TlBi₂MnO₆ (#1) | r2SCAN+U | effective mass of holes at 25° to the ab-plane normal 2.8 m0 | mh* (15° from a) 14 m0 | hole mass 4° off [011̄] 21 m0
SnNbO₄ (#8) | DFT (r2SCAN) | hole effective mass along the b axis 1.7 m0 | hole effective mass at 27° from the c axis 2.3 m0 | effective hole mass along a direction tilted 27° from the normal to the b–c plane 5.1 m0
K2TbErTe4 (P2/m) | r2SCAN+rVV10 | hole effective mass along [100] 0.37 m0 | hole effective mass along the b axis 0.37 m0 | hole effective mass mh* normal to the (001) plane 2.2 m0
Sr₃HfV₂O₉ (#5) | r2SCAN+U | effective mass of holes in the c direction 3.1 m0 | hole effective mass along the b axis 3.5 m0 | hole effective mass along a* 5.2 m0
K₄OsO₆ (#167) | DFT (r2SCAN) | effective hole mass parallel to the ab plane 21 m0 | effective mass of holes in the c direction 28 m0
TlVO₂(SO₄)·3H₂O (#4) | DFT (r2SCAN) | hole effective mass at 18° from the c axis 4.5 m0 | hole effective mass along the b axis 11 m0 | effective hole mass along a direction tilted 18° from the normal to the b–c plane 33 m0
CaMnOSe (#36) | DFT (r2SCAN) | hole effective mass along the b axis 2.0 m0 | effective mass of holes in the c direction 3.0 m0 | hole effective mass along [100] 4.3 m0
C9H12N4S (P-1) | r2SCAN+rVV10 | hole effective mass at 3° from the c axis 9.1 m0